DFT results

Within DFT (LDA), orthorhombic TaMo$_{2}$WS$_{8}$ in #44 (remark: doubtful: it includes the strain energy of another functional's geometry) is found to have an energy of mixing from TaMoS4 and MoWS4 in the P-6m2 structure of -1.675 meV/atom.